Computed values

IrSc3 [Immm] | DFT-r2SCAN | unscreened free-electron (Drude) plasma energy: 4.20 eV | lowest unscreened intraband plasma energy over electric-field directions: 3.81 eV | first (lowest) plasmon energy: 13.38 eV | solar absorptance of an opaque sample: 46 % | daylight transmission at 10 nm thickness: 29 % | spectral extent of optical hyperbolicity: 0.00 eV
MnSe4Tl2U [P2/m] | r²SCAN+rVV10 | net magnetization: 0.00 μB per atom
spinel MgS4Ti2 | DFT-r2SCAN | formation enthalpy: -1.58 eV/atom
K2TcF6 [P42/mnm] | DFT-r2SCAN | nearest-neighbour bond length d(Tc–F): 1.94 Å | nearest-neighbour bond length d(K–F): 2.58 Å